Computed values

Compound, Symmetry, System, Theory, Result, expt.
gallium antimonate, "I41md, #109", -, r²SCAN+rVV10, density 6.62 g cm⁻³; decomposition energy ΔEd (compound minus competing phases) -106 meV/atom; cohesive energy of the solid 4.74 eV/atom, "GaSbO4 (rutile, P42/mnm): density 6.54 g/cm³"
AcSCl, "R-3m, #166", -, r²SCAN+rVV10, density 5.58 g cm⁻³; decomposition energy ΔEd (compound minus competing phases) 0 meV/atom; cohesive energy of the solid 5.48 eV/atom, -
Y16AlSi11, "P-4, #81", -, DFT (LDA), density 4.56 g cm⁻³; decomposition energy ΔEd (compound minus competing phases) 67 meV/atom; total density of states (TDOS) at EF 0.37 per eV per atom, -
V2W, "Cmme, #67", -, DFT-r2SCAN, density 11.15 g cm⁻³; decomposition energy ΔEd (compound minus competing phases) 39 meV/atom; cohesive energy of the solid 5.79 eV/atom; total density of states (TDOS) at EF 1.02 per eV per atom, -
Ni15Ir8B6, "Fm-3m, #225", -, DFT-r2SCAN, density 13.07 g cm⁻³; decomposition energy ΔEd (compound minus competing phases) 67 meV/atom; cohesive energy of the solid 5.77 eV/atom; total density of states (TDOS) at EF 0.72 per eV per atom, -
SrMgSi4O10, "P4/ncc, #130", -, DFT-r2SCAN, density 2.95 g cm⁻³; decomposition energy ΔEd (compound minus competing phases) 41 meV/atom; cohesive energy of the solid 6.24 eV/atom, -
V3As2O9, "P4bm, #100", -, r²SCAN+U, density 4.04 g cm⁻³, -
AgTiO2F, "Ima2, #46", -, DFT-r2SCAN, density 5.89 g cm⁻³; cohesive energy of the solid 5.28 eV/atom, -
V3AuC2, P63/mmc, no spin, DFT-r2SCAN, density 9.22 g cm⁻³; cohesive energy of the solid 5.94 eV/atom; total density of states (TDOS) at EF 0.446 per eV per atom, -
TiBeSi, "P63/mmc, #194", -, DFT-r2SCAN, density 3.74 g cm⁻³; decomposition energy ΔEd (compound minus competing phases) 35 meV/atom; cohesive energy of the solid 4.93 eV/atom; total density of states (TDOS) at EF 0.24 per eV per atom, -
NiVO4, "Cmcm, #63", -, r²SCAN+U, density 4.31 g cm⁻³, -
Hf2GaGe, "Pmma, #51", -, DFT-r2SCAN, density 11.36 g cm⁻³; decomposition energy ΔEd (compound minus competing phases) 39 meV/atom; cohesive energy of the solid 5.52 eV/atom; total density of states (TDOS) at EF 0.41 per eV per atom, -
MgPdS, "F-43m, #216", -, DFT-r2SCAN, density 5.14 g cm⁻³; decomposition energy ΔEd (compound minus competing phases) 457 meV/atom; cohesive energy of the solid 3.58 eV/atom; total density of states (TDOS) at EF 0.10 per eV per atom, -
V3(BO3)2, "Pnnm, #58", -, r²SCAN+U, density 4.10 g cm⁻³; decomposition energy ΔEd (compound minus competing phases) 16 meV/atom, -
Ba2TaAs3, "Pnma, #62", -, r²SCAN+rVV10, density 6.00 g cm⁻³; decomposition energy ΔEd (compound minus competing phases) 12 meV/atom; cohesive energy of the solid 4.76 eV/atom, -
ScNi6Ge4, P-6m2, -, DFT-r2SCAN, density 7.96 g cm⁻³; decomposition energy ΔEd (compound minus competing phases) -3 meV/atom; cohesive energy of the solid 4.76 eV/atom; total density of states (TDOS) at EF 0.53 per eV per atom, -